Simulation summary

Formula, Space group, Functional, Surface energy per unit area [J/m2]
ordered TlBr0.25Cl0.75 (211), #229, r2SCAN+rVV10, 0.30
Cs2S2TeTi (112), #63, r²SCAN, 0.21
Re4YZr (0001), #186, r²SCAN, 2.61
Ag3Ba4Si20 (10-14), #161, r²SCAN, 0.91